Task: estimate the PBEsol+U result for a (11$\bar{2}$0)-oriented surface of ordered Cd$_{0.2}$Zn$_{0.8}$Se in R3m, rhombohedral (thickness t = 8.1 Å) (remark: doubtful: it includes the strain energy of another functional's geometry).
Answer: surface energy per unit area 0.36 J/m^2

Task: estimate the MEAM (force field) result for diamond cubic Si in Fd-3m.
Answer: incompressibility 99 GPa
Measurements on it find a bulk modulus of 97.9 GPa (diamond, isothermal).

Q: What does r²SCAN+D3(BJ) give for the (11-20) surface of InGaS3 in R3c (9.5 Å film)?
A: The surface energy per unit area is 0.56 J/m^2.

Q: What does revPBE give for the (010) surface of Hf3TiN2 in Amm2 (11.2 Å film) (remark: doubtful: it includes the strain energy of another functional's geometry)?
A: The surface energy per unit area is 2.35 J/m^2.

Task: estimate the GGA-PBEsol result for the neutral H interstitial in hexagonal close-packed yttrium (supercell of 36 atoms).
Answer: electronic DOS in a window of about ±0.4 eV centered on the Fermi energy 1.579 states/eV per atom

Q: What does GGA-PBE give for PdPt$_2$Ni$_{12}$ in C2/m, monoclinic?
A: The electronic DOS in a window of about ±0.4 eV centered on the Fermi energy is 1.515 states/eV per atom, the spin polarisation of the electronic states near the Fermi level is -65.70 %, the maximum site-projected spin moment is 0.752 μ_B and the formation energy referenced to the R$\bar{3}$m phases of PdNi$_4$ and PtNi$_4$ is -1.906 meV/atom.

Task: estimate the RPBE result for a N-on-O substitution (site 1 of 2) in H-lanthanum orthoborate (1 out of 18).
Answer: calculated largest E$_g$ near the Fermi energy 2.887 eV and calculated energy gap between occupied and unoccupied states 1.021 eV

Task: estimate the AM05 result for Ga2Se3 in R-3c (remark: doubtful: it includes the strain energy of another functional's geometry).
Answer: formation energy from the elements -0.41 eV atom⁻¹
When Ga2Se3 (cubic, F-43m) is measured, the formation enthalpy is -408.8 kJ/mol, or -0.8474 eV/atom (298 K).

Task: estimate the r²SCAN result for a (11$\bar{2}$0)-oriented surface of β-molybdenum diboride (thickness t = 9.1 Å).
Answer: workfunction 4.88 eV

Task: estimate the PBE+D3(BJ) result for In$_6$Ga$_6$TeS$_2$Se$_9$ in P31m, trigonal.
Answer: electron effective mass 0.10 m_e

Task: estimate the MACE-MPA-0+D3(BJ) (machine-learned potential) result for a two-dimensional crystal of ordered WS$_{1.5}$Te$_{0.5}$ in Pmn2$_1$, orthorhombic (1 monolayer).
Answer: formation energy from the elements -0.58 eV atom⁻¹

Task: estimate the MACE-MPA-0 (machine-learned potential) result for ordered Sn$_{0.25}$Si$_{0.75}$ in P1, triclinic (remark: doubtful).
Answer: formation energy from the elements 0.23 eV atom⁻¹

Q: What does GGA-PBE give for HfV$_2$H$_4$ in I4$_1$/a, tetragonal?
A: The electronic DOS in a window of about ±0.4 eV centered on the Fermi energy is 0.488 states/eV per atom.

Task: estimate the r²SCAN+rVV10 result for a neutral Li-on-Pb antisite defect in Li$_2$MgPb in P6$_3$/mmc, hexagonal (24-site supercell, all Δμ = 0 relative to the elemental phases) (remark: doubtful: it includes the strain energy of another functional's geometry).
Answer: ΔE$_f$ 2.27 eV

Task: estimate the DFT-LDA result for a (11$\bar{2}$0)-oriented surface of Ge$_5$Si$_2$C in P3m1, trigonal (thickness t = 3.8 Å).
Answer: EA 4.51 eV

Q: What does GGA-PBEsol give for a (110)-oriented surface of rocksalt barium sulphide in Fm$\bar{3}$m, cubic (thickness t = 6.8 Å)?
A: The EA is 2.36 eV.
In the lab, BaS (cubic, Fm-3m) shows an electron affinity of 0.84 eV (800 K).